Simulation summary

Pb2ZrRuO6 (space group R3m), in the unit cell of Pb2ZrSnO6; LAK; net spin moment 0.20 Bohr magnetons per atom
MgCu2O4 (space group Fd-3m); DFT (PBE); net spin moment 0.56 Bohr magnetons per atom
RuIr2NbO8 (space group Cmm2); revPBE; net spin moment 0.04 Bohr magnetons per atom
VOSe (space group Cmmm), uniaxially strained by -3.6% along [100], zero transverse strain; DFT (PBEsol); net spin moment 0.33 Bohr magnetons per atom
TaCrN2 (space group P4/mmm), +4.5% equibiaxial strain in (001), other strain components zero; DFT (PBEsol); net spin moment 0.67 Bohr magnetons per atom
Ba4CrRe2O12 (space group R-3m); PBE+U; net spin moment 0.10 Bohr magnetons per atom
Fe7Co (space group Immm); DFT (PBEsol); net spin moment 2.21 Bohr magnetons per atom
Sr3CuVO6 (space group R-3c); PBE+U; net spin moment 0.00 Bohr magnetons per atom
Fe4Co5Pt (space group Cmmm), +1% uniaxial strain along [001]; DFT (LDA); net spin moment 1.92 Bohr magnetons per atom
bcc Fe; DFT (r2SCAN); net spin moment 2.61 Bohr magnetons per atom [experimental value: saturation moment per atom 2.221 μB (0 K)]
LiFeF4 (space group Cmmm); WC (remark: not the ground state); net spin moment 0.83 Bohr magnetons per atom
MnNbO4 (space group Cmmm); DFT (PBEsol) (remark: not the ground state); net spin moment 0.67 Bohr magnetons per atom
Cr3AlN (space group Pm-3m), in the unit cell of Cr3GaN; DFT (PBEsol); net spin moment 0.00 Bohr magnetons per atom
CoTa2 (space group Fm-3m); DFT (PBE); net spin moment 0.27 Bohr magnetons per atom
VCrSe2 (space group C2/m), (001) plane strained biaxially by +2%; SCAN; net spin moment 0.00 Bohr magnetons per atom
AgMnO2 (space group Cmcm), (001) plane strained biaxially by +2%; DFT (PBEsol); net spin moment 1.00 Bohr magnetons per atom
CoSi2 (space group P6/mmm); DFT (PBEsol); net spin moment 0.14 Bohr magnetons per atom
Co2CO (space group P-6m2), on the lattice of Cr2CO; WC; net spin moment 0.53 Bohr magnetons per atom
MnFe2Ni9 (space group Cmmm), (001) plane strained biaxially by -0.8%; DFT (PBEsol); net spin moment 1.20 Bohr magnetons per atom
Nd2MnO4 (space group Fmmm); DFT (r2SCAN); net spin moment 0.00 Bohr magnetons per atom
ordered Zr0.5Ti0.5Mn2 (space group P-3m1); DFT (PBE); net spin moment 0.34 Bohr magnetons per atom
Cr2MnSb3 (space group P-3m1), (0001) plane strained biaxially by +1%; DFT (PBEsol); net spin moment 1.34 Bohr magnetons per atom
Cr2I2ClBr3, nanosheet, biaxial strain ε∥ = -0.5%; DFT (r2SCAN); net spin moment 0.75 Bohr magnetons per atom
Cr3Fe2NiC (space group Fd-3m); DFT (PBE); net spin moment 0.42 Bohr magnetons per atom